DFT results

Compound	Symmetry	Functional	Result	lab value
CdIn2Se2S2	C2	r²SCAN+rVV10	calculated least direct gap 1.62 eV	-
Na2In2SiS6	Cc	HSE06	calculated least direct gap 3.46 eV; calculated band gap with spin-orbit coupling 3.46 eV	band gap = 3.27 eV (monoclinic)
EuI2	P2_1/c	HSE06	calculated least direct gap 3.52 eV; calculated band gap with spin-orbit coupling 3.18 eV	-
CsMn2GeCl8	P-3	HSE06	calculated least direct gap 1.87 eV	-
KNaMgH4	Cmcm	r2SCAN	calculated least direct gap 4.17 eV	-
monoclinic WO2	P21/c	r²SCAN+U	calculated least direct gap 1.04 eV; calculated band gap with spin-orbit coupling 0.76 eV	-
Ni3O4	C2/m	HSE06	calculated least direct gap 1.76 eV	-
tetragonal SrC2	I4/mmm	r2SCAN	calculated least direct gap 2.80 eV	-